Calculated properties

Compound	Space group	Case	experiment	Functional	Remark	Result
K3BaTa2W2O12	Pn-3m, No. 224	-	-	r²SCAN	-	computed E_g 0.00 eV
Cs8Fe8SnGe15O48	P1	-	-	r2SCAN+U	-	shear modulus of elasticity 17 GPa; Young's modulus of elasticity 44 GPa
ZnNi3O7	R-3, No. 148	-	-	r2SCAN+U	-	magnetic moment per atom 0.00 μB/atom
CsSc4RuS4	R-3m, No. 166	-	-	r²SCAN	-	crystal density 4.30 g/cm³; energy above the convex hull of competing phases 137 meV atom⁻¹; cohesive energy E_c 5.10 eV atom⁻¹; density of states at the Fermi energy 0.41 per eV per atom
MgNiIr4Zn2	Pmm2, No. 25	-	-	r²SCAN	-	crystal density 14.78 g/cm³; energy above the convex hull of competing phases 94 meV atom⁻¹; cohesive energy E_c 4.90 eV atom⁻¹; density of states at the Fermi energy 0.67 per eV per atom
La3YSi4O13(100) slab	P-1, No. 2	-	-	r²SCAN	-	γ_surf 0.77 J/m2
alpha-Ga2O3	R-3c, No. 167	H_{i}	-	a hydrogen-like model (on r2SCAN's band mass)	a hydrogen-like estimate	donor energy level below the bottom of the conduction band 0.02 eV; depth of the defect's deepest level from the nearer band edge 0.02 eV
Ir	C2/m, No. 12	-	Ir (Fm-3m): density = 22.4 g/cm³ (298 K, rounded value), cohesive energy = 165 kcal/mol (heat of atomization)	r²SCAN	-	crystal density 21.84 g/cm³; energy above the convex hull of competing phases 77 meV atom⁻¹; cohesive energy E_c 7.05 eV atom⁻¹; density of states at the Fermi energy 0.90 per eV per atom
Zr2Se3	C2/m	-	-	r²SCAN	-	shear modulus of elasticity 42 GPa; Young's modulus of elasticity 106 GPa
Cd2In2Se5	R3m, No. 160	-	-	r2SCAN+U+rVV10	-	shear modulus of elasticity 15 GPa; Young's modulus of elasticity 42 GPa
Sc2Co2In	P4/mbm, No. 127	-	-	r²SCAN	-	volume per atom 17.4 Å3/atom
K2MgGe	P21/m	no spin	-	r²SCAN	-	computed E_g 0.00 eV
Cu24Al7Sn(100) slab	Imm2, No. 44	-	-	r²SCAN	-	γ_surf 1.43 J/m2
Cs3Cu3Mg2CdTe6	F222, No. 22	-	-	HSEsol	-	magnetic moment per atom 0.00 μB/atom
YAg4Sn3Te8(01-12) slab	R-3m, No. 166	slab: large	-	the study of adsorption in BEEF-vdW (on RPBE's structures)	-	BEEF-vdW ensemble uncertainty in the H adsorption energy 0.18 eV; BEEF-vdW ensemble standard deviation of the CO adsorption energy 0.15 eV; BEEF-vdW error estimate for the adsorption energy of H relative to that of CO 0.14 eV
Li2CuGa4	P4/mmm, No. 123	-	-	r²SCAN	-	magnetic moment per atom 0.00 μB/atom
Zr7Pb3C4H4	R-3m, No. 166	-	-	GGA-PBEsol	-	crystal density 8.26 g/cm³; energy above the convex hull of competing phases 33 meV atom⁻¹; density of states at the Fermi energy 0.21 per eV per atom
Li2AgSc3S6(10-10) slab	P31m, No. 157	-	-	r²SCAN	-	γ_surf 0.72 J/m2
RbNbOBr4	C2, No. 5	-	-	r2SCAN+rVV10	-	crystal density 4.34 g/cm³; energy above the convex hull of competing phases 2 meV atom⁻¹; cohesive energy E_c 4.05 eV atom⁻¹
antifluorite Rb2O	-	N_{O}	-	r2SCAN, against HSE06's band edges	-	donor energy level below the bottom of the conduction band 1.77 eV; acceptor ionization energy 2.55 eV; depth of the defect's deepest level from the nearer band edge 0.91 eV
CaAlSiN3	Cc, No. 9	-	-	GGA-PBEsol	-	electron-polaron maximum atomic displacement Δτ_max 0.000 Å
BaCaTh10P12	P63/mmc, No. 194	-	-	r²SCAN	-	surface energy of the most stable facet and termination 0.90 J/m2; work function Φ for the most stable facet and termination 2.99 eV
BaIn3NbMo11S12	Pm	-	-	r2SCAN+rVV10	-	bulk elastic modulus 53 GPa
Sc2Co3Ga(10-12) slab	P-3m1, No. 164	-	-	RPBE	on (10−12), next to Co, Ga and Sc	dissociative chemisorption energy of N2 with fragments on neighbouring sites at the RPBE level -2.20 eV